Simulation summary

[r2SCAN meta-GGA] ThPdSn (F-43m), (110) surface, 7.1 Å film: mean distance to the nearest neighbour = 2.832 Å, distance between the film's outermost nuclei = 4.878 Å, shortest distance between two atoms = 2.752 Å
[r2SCAN meta-GGA] Cs2AgBiF6 (Fm-3m), neutral H interstitial, 30-atom cell, from the pure elements: defect formation energy = 2.1 eV
[EAM (force field)] Ni2Al5 (R-3m): bulk modulus = 117 GPa
[r²SCAN+rVV10] SnSiGe₂S₈ (C2) (remark: doubtful: it includes the strain energy of another functional's geometry): energy of formation = -0.5 eV/atom
[RPBE] tin monocarbide (C2/m): density of states within about 0.4 eV of the Fermi level = 0.130 states/eV per atom
[DFT (PBE)] thortveitite-type Cd2As2O7 (C2/m), (110) surface, 5.6 Å film: surface energy = 0.5 J/m2
[DFT-LDA] SnSi₂O₆ (C2), Al-on-Sn substitution, 1 in 4 (remark: doubtful: it includes the strain energy of another functional's geometry): substitution energy = -2.1 eV
[DFT (PBE)] Ag₂BrCl (P-4m2) (remark: doubtful): mean electronic relative permittivity = 4.219, long-wavelength refractive index (mean over directions) = 2.054
[DFT (PBE)] rock-salt SnSe (Fm-3m), (110) surface, 8.4 Å film (remark: doubtful: it includes the strain energy of another functional's geometry): surface energy = 0.2 J/m2
[DFT (PBEsol)] vanadium metal (Im-3m), (110) surface plane, 16.7 Å film: work function = 4.9 eV; vs observed: V (Im-3m): work function 4.44 eV (contact potential)
[HSE06 hybrid DFT] trimagnesium diantimonide (P-3m1), Ag-on-Mg substitution (6-fold site), under -1.5% of biaxial strain in the (0001) plane, 1 in 27: largest spin moment on one atom = 0.040 μB
[DFT (PBEsol)] RuCuAl4 (I422), neutral Ru vacancy, 24-atom cell: density of states within about 0.4 eV of the Fermi level = 0.440 states/eV per atom
[AM05] Ti₃Mo₃Al₂C₄ (P3m1): density of states within about 0.4 eV of the Fermi level = 0.416 states/eV per atom
[DFT (PBEsol)] chalcopyrite CuInSe2 (I-42d), (110) surface, 4.1 Å film: calculated band gap = 1.3 eV; vs observed: bulk CuInSe2 (chalcopyrite, I-42d): band gap 1.0 eV (298 K)
[MACE-MPA-0 (machine-learned potential)] Ge₄SnSiN₈ (Pm): bulk modulus = 154 GPa
[DFT-LDA] Sc₃CoC₄ (Immm), (100) surface plane, 8.4 Å film: work function = 4.1 eV